With r²SCAN+rVV10, we obtain for monoclinic Mg₂WSe₄ [P2₁/m, monoclinic] a cell volume per atom of 20.6 Å³ per atom.
Calculations on tetragonal ordered Sr₀.₅Ca₀.₅Co₂P₂ [P4/mmm, tetragonal] with r2SCAN yield a cell volume per atom of 15.4 Å³ per atom.
With r²SCAN+rVV10, we obtain for monoclinic Na₁₅Sn₄IO₁₈F₂ [P2, monoclinic] a cell volume per atom of 12.1 Å³ per atom.
Calculations on orthorhombic TmB₁₂C₂ [Imma, orthorhombic] with r2SCAN yield a cell volume per atom of 7.5 Å³ per atom.
Calculations on monoclinic NaReSiO₆ [P2/c, monoclinic] with r²SCAN+rVV10 yield a cell volume per atom of 13.0 Å³ per atom.
Calculations on monoclinic InNbO₃ [P2₁/c, monoclinic] with r2SCAN yield a cell volume per atom of 14.5 Å³ per atom.
With r²SCAN+rVV10, we obtain for monoclinic Sb₂SiSe₅ [P2₁/m, monoclinic] a cell volume per atom of 27.9 Å³ per atom.
With r2SCAN, we obtain for orthorhombic LaMnFeGaGe [Imm2, orthorhombic] a cell volume per atom of 19.2 Å³ per atom.
Calculations on orthorhombic VNi₃P₃ [Pnma, orthorhombic] with r²SCAN+rVV10 yield a cell volume per atom of 12.2 Å³ per atom.
Calculations on trigonal ScZn₂Ge₃ [P3m1, trigonal] with r2SCAN yield a cell volume per atom of 19.3 Å³ per atom.
With r²SCAN+rVV10, we obtain for monoclinic W₂Te₃ [Cm, monoclinic] a cell volume per atom of 25.1 Å³ per atom.
With r²SCAN+rVV10, we obtain for tetragonal ZnIn₂SnSb₄ [P4/mmm, tetragonal] a cell volume per atom of 26.7 Å³ per atom.